We ran PET-OMAD-S (machine-learned potential) on Hf4SiGe3 (space group No. 221) and found that its speed of sound (shear waves, polycrystal) is 2.338 km s⁻¹ and its θD^el is 290.8 K.

We ran PET-OMAD-S (machine-learned potential) on NbV2W9 (space group No. 71) and found that its speed of sound (shear waves, polycrystal) is 2.451 km s⁻¹ and its θD^el is 329.0 K.

When CaMgGe4O10 (space group No. 26) is calculated with rigid-ion Morse (force field), the speed of sound (shear waves, polycrystal) is 3.940 km s⁻¹ and the θD^el is 594.2 K.

When Sc4SnSe2S (space group No. 74) is calculated with PET-MAD-S 1.6 (machine-learned potential), the speed of sound (shear waves, polycrystal) is 2.869 km s⁻¹ and the θD^el is 343.4 K.